r²SCAN+D3(BJ) run on monoclinic Hf2TiPtS8 in P2/m finished: volume = 21 Å³ per atom
DFT-r2SCAN run on rhombohedral In2Ga3Al3N8 in R3m, substitutional C on the N site (site 1 of 8), 12.5% C doping finished: lattice constant a = 3.013 Å, lattice constant c = 60.37 Å, mean distance from the doped site to its 6 nearest neighbours = 2.188 Å, change in volume per atom = 1.433 %
N12 run on Hf2Ni3 in Cmce finished: density of states within about 0.4 eV of the Fermi level = 0.918 states/eV per atom
DFT-r2SCAN run on TaNbW2Se8 in P3m1, neutral Se vacancy (site 2 of 8), 36-atom cell, from the pure elements (remark: doubtful: it includes the strain energy of another functional's geometry) finished: formation energy = 3.5 eV
rVV10 run on VSnSe4 in C2/m, sheet, 2 layers finished: work function = 5.6 eV
GFN1-xTB (tight binding) run on AlGa3PAs2Sb in P1 finished: bulk modulus = 62 GPa
DFT-r2SCAN run on Co4Pt5Zn in P4/mmm finished: net magnetic moment = 1.0 μB per atom
DFT (LDA) run on orthorhombic ordered In1.5Ga1.5S4 in Imm2, neutral missing S atom (site 4 of 4), 28-atom cell, μi = μi(pure element) finished: formation energy = 2.1 eV